Formula & System & Method & Average Bader charge of 2 Zr atoms 3.8 Å from the defect center [e] \\
\hline
baddeleyite (O$_{2}$Zr) & Si at the Zr position paired with the O self-interstitial, defect charge of 0 & r²SCAN & 2.67 \\